DFT results

free-standing HfO₂ slab (parent phase: cubic Fm-3m, orientation: (111), cation layers: 5), at +1.5% biaxial strain, bare, held to its symmetry by one-shot HSE06 on r2SCAN+rVV10 orbitals and geometries (remark: this method missed its lab check; keeps its phase only while its symmetry is held; the k-mesh can miss a band edge) -> ionization energy (IE) from the bulk VBM to the mean vacuum level of the two faces 7.76 eV
Pca2_1 ZrO₂ (110) slab in vacuum (10 cation layers), uncapped clean surfaces, c-axis polar by r2SCAN+rVV10 (remark: the same calculation in HSE06 missed its lab check; the k-mesh can miss a band edge) -> ionization energy (IE) from the bulk VBM to the mean vacuum level of the two faces 6.11 eV
Pca2_1 Hf₀.₅Zr₀.₅O₂ (011) slab in vacuum (8 cation layers), alternating hafnium and zirconium planes, polar c axis, oxygen replaced with fluorine in a 1:2 ratio, 1 O replaced for every 37 Å² of each face, faces designated by the polarization as cut by one-shot HSE06 on r2SCAN+rVV10 orbitals and geometries (remark: not checked against measurements; the film left that phase as it relaxed, and what it became depends on the search; the k-mesh can miss a band edge) -> ionisation energy EI on the P+ side 8.54 eV, ionization energy of the negative polar surface 8.59 eV, electron affinity of the positive polar surface 3.03 eV, Eea (negatively polarised face) 3.08 eV, theoretical bandgap (counting any surface states) 5.51 eV